Mg3Ni20B6 (Fm-3m) | r2SCAN | elastic shear modulus: 96.1 GPa | E-modulus: 251 GPa | Poisson's ratio σ: 0.31 | volumetric mass density: 7.60 g cm⁻³ | incompressibility K: 215 GPa | A^U: 0.01
Gd2NF3 (C2/m) | r2SCAN | nearest-neighbour Gd–N distance: 2.26 angstrom | nearest-neighbour Gd–F distance: 2.32 angstrom
TlErCdCl6 (P-31c) | r2SCAN+rVV10 | cell volume per atom: 30 Å3/atom
ordered Sr0.75Ca0.25I0.5Br1.5 (C2/m) | r2SCAN+rVV10 | cell volume per atom: 38 Å3/atom
FeNi2Zn (I4/mmm) | r2SCAN | formation energy from the elements: -0.2 eV atom⁻¹
Yb2InGe2 (P4/mbm) | r2SCAN | elastic shear modulus: 41.3 GPa | E-modulus: 101 GPa | Poisson's ratio σ: 0.23 | volumetric mass density: 8.90 g cm⁻³ | incompressibility K: 62.0 GPa | A^U: 0.48
Gd3UO4Br4 (Amm2) | r2SCAN+rVV10 shifted to the HSE06 gap | a-axis refractive index at 589 nm: 2.24 | refractive index at 589 nm for light polarized along b: 2.33 | refractive index n in the crystallographic c direction at λ = 589 nm: 2.11
C18H20Cu2I2N2O4S2 (P-1) | HSE06 | computed band gap Eg: 1.2 eV